Simulation summary

* I2Br (space group C2), uniaxial strain ∥ [100]: -1%: rev-vdW-DF2 V/N 38.9 Å3/atom
* Y2ScNi9 (space group R-3m), at 3 GPa: PBEsol V/N 13.2 Å3/atom